Formula  Case  Method  Remark  ¹⁷O C_Q [MHz]  η (EFG)
non-crystalline InGaZnO4  O atom (bonded to 1 Ga and 2 Zn at 1.83 to 1.98 Å), defect-free, quenched sample 7  r2SCAN  such values missed their lab check; a learned potential made the glass  2.62  0.72